Simulation summary

Q: What does LDA + Landauer transport give for Ni solutes at the symmetric Σ11 (113)[11̄0] tilt boundary in fcc Rh (substituting for Rh, 1.19 solute atoms per nm²) (remark: the same calculation in r2SCAN missed its lab check on pure metals' clean boundaries; what a magnetic solute adds depends strongly on the functional; the functionals differ on the solute's moment; may not be converged; its magnetic state is unsure)?
A: The change in specific resistance relative to the clean grain boundary is 0.016 fΩ m², the area-normalized resistance is 0.216 fΩ m², the mean electron reflectivity is 33.7 % and the conductance per area from the Landauer formula is 1.558 ×10¹⁵ S/m².

Task: estimate the PBEsol + Landauer transport result for Al solutes at the symmetric Σ11 (113)[11̄0] tilt boundary in fcc Cu (substituting for Cu, 3.14 solute atoms per nm²) (remark: the same calculation in r2SCAN missed its lab check on pure metals' clean boundaries; may not be converged).
Answer: change in specific resistance relative to the clean grain boundary 0.0538 fΩ m², area-normalized resistance 0.119 fΩ m², mean electron reflectivity 11.9 % and conductance per area from the Landauer formula 1.001 ×10¹⁵ S/m²

Task: estimate the r²SCAN + Landauer transport result for H at the (101̄1)[12̄10] symmetric tilt boundary in hexagonal close-packed Ru (interstitial, 1.52 solute atoms per nm²) (remark: this method missed its lab check on pure metals' clean boundaries).
Answer: change in specific resistance relative to the clean grain boundary 0.013 fΩ m², area-normalized resistance 0.296 fΩ m², mean electron reflectivity 32.5 % and conductance per area from the Landauer formula 1.096 ×10¹⁵ S/m²

Q: What does PBEsol + Landauer transport give for interstitial B at the Σ5 (310)[001] symmetric tilt grain boundary in L12 Al3Sc (0.95 solute atoms per nm²) (remark: the same calculation in r2SCAN missed its lab check on pure metals' clean boundaries; may not be converged)?
A: The change in specific resistance relative to the clean grain boundary is 0.13 fΩ m², the area-normalized resistance is 1.88 fΩ m², the mean electron reflectivity is 52.3 % and the conductance per area from the Landauer formula is 0.2775 ×10¹⁵ S/m².

Q: What does r²SCAN + Landauer transport give for Zn solutes at the symmetric Σ11 (113)[11̄0] tilt boundary in fcc Ir (substituting for Ir, 2.72 solute atoms per nm²) (remark: this method missed its lab check on pure metals' clean boundaries; may not be converged)?
A: The change in specific resistance relative to the clean grain boundary is 0.187 fΩ m², the area-normalized resistance is 0.471 fΩ m², the mean electron reflectivity is 49.0 % and the conductance per area from the Landauer formula is 1.039 ×10¹⁵ S/m².

Q: What does PBEsol + Landauer transport give for Ru on the Si site at the (110) twin boundary in MnP-type NiSi (1.47 solute atoms per nm²) (remark: the same calculation in r2SCAN missed its lab check on pure metals' clean boundaries; may not be converged)?
A: The change in specific resistance relative to the clean grain boundary is 0.47 fΩ m², the area-normalized resistance is 1.62 fΩ m², the mean electron reflectivity is 50.0 % and the conductance per area from the Landauer formula is 0.3084 ×10¹⁵ S/m².

Q: What does LAK + Landauer transport give for O at the Σ3 (111)[1-10] symmetric tilt grain boundary in bcc W (interstitial, 2.87 solute atoms per nm²) (remark: the same calculation in r2SCAN missed its lab check on pure metals' clean boundaries; the functionals differ widely on the added resistance; may not be converged)?
A: The change in specific resistance relative to the clean grain boundary is -0.19 fΩ m², the area-normalized resistance is 1.49 fΩ m², the mean electron reflectivity is 52.3 % and the conductance per area from the Landauer formula is 0.3516 ×10¹⁵ S/m².

Q: What does PBEsol + Landauer transport give for S substituting for Al at the (101)[010] symmetric tilt grain boundary in θ-CuAl2 (4.34 solute atoms per nm²) (remark: the same calculation in r2SCAN missed its lab check on pure metals' clean boundaries; a lower structure of the clean boundary exists; may not be converged)?
A: The change in specific resistance relative to the clean grain boundary is 0.661 fΩ m², the area-normalized resistance is 1.30 fΩ m², the mean electron reflectivity is 56.8 % and the conductance per area from the Landauer formula is 0.4371 ×10¹⁵ S/m².

Q: What does r²SCAN + Landauer transport give for interstitial F at the Σ9 (221)[1-10] symmetric tilt grain boundary in CsCl-type RuAl (3.75 solute atoms per nm²) (remark: this method missed its lab check on pure metals' clean boundaries; may not be converged)?
A: The change in specific resistance relative to the clean grain boundary is 0.496 fΩ m², the area-normalized resistance is 1.35 fΩ m², the mean electron reflectivity is 65.0 % and the conductance per area from the Landauer formula is 0.4827 ×10¹⁵ S/m².

Task: estimate the PBEsol + Landauer transport result for nitrogen incorporated interstitially at a Σ = 5 symmetric tilt boundary ((210) boundary plane, [001] rotation axis) in NiAl with the CsCl structure (1.36 solute atoms per nm²) (remark: the same calculation in r2SCAN missed its lab check on pure metals' clean boundaries; may not be converged).
Answer: change in specific resistance relative to the clean grain boundary 0.091 fΩ m², area-normalized resistance 0.874 fΩ m², mean electron reflectivity 47.2 % and conductance per area from the Landauer formula 0.5401 ×10¹⁵ S/m²

Q: What does r²SCAN + Landauer transport give for Cu at the Σ5 (210)[001] symmetric tilt grain boundary in fcc Al (interstitial, 1.12 solute atoms per nm²) (remark: this method missed its lab check on pure metals' clean boundaries; may not be converged)?
A: The change in specific resistance relative to the clean grain boundary is -0.005 fΩ m², the area-normalized resistance is 0.432 fΩ m², the mean electron reflectivity is 37.9 % and the conductance per area from the Landauer formula is 0.8773 ×10¹⁵ S/m².

Q: What does LAK + Landauer transport give for interstitial O at the Σ23 (5 1̄4 3)/(5̄ 1̄3 6) asymmetric GB of bcc Mo, θ = 40.5° (site ranked 82 of 86 from the most stable by a learned potential, 0.66 solute atoms per nm²) (remark: the same calculation in r2SCAN missed its lab check on pure metals' clean boundaries)?
A: The change in specific resistance relative to the clean grain boundary is 0.093 fΩ m², the area-normalized resistance is 1.07 fΩ m², the ⟨R⟩ for electrons impinging from the (5 1̄4 3) grain is 56.0 %, the ⟨R⟩ for electrons impinging from the (5̄ 1̄3 6) grain is 55.2 % and the conductance per area from the Landauer formula is 0.5204 ×10¹⁵ S/m².

Q: What does LAK + Landauer transport give for the fluorite CoSi₂ Σ11 (113)[11̄0] symmetric tilt boundary with W replacing Co (2.13 solute atoms per nm²) (remark: the same calculation in r2SCAN missed its lab check on pure metals' clean boundaries; may not be converged)?
A: The change in specific resistance relative to the clean grain boundary is -0.14 fΩ m², the area-normalized resistance is 1.93 fΩ m², the mean electron reflectivity is 60.5 % and the conductance per area from the Landauer formula is 0.3143 ×10¹⁵ S/m².

Q: What does LAK + Landauer transport give for the Co-on-Mo substitutional defect at a C11b MoSi₂ (112)/[11̄0] symmetric tilt boundary (1.22 solute atoms per nm²) (remark: the same calculation in r2SCAN missed its lab check on pure metals' clean boundaries; may not be converged; sensitive to the cell, as the crystal has few channels)?
A: The change in specific resistance relative to the clean grain boundary is 2 fΩ m², the area-normalized resistance is 18.4 fΩ m², the mean electron reflectivity is 68.1 % and the conductance per area from the Landauer formula is 0.03704 ×10¹⁵ S/m².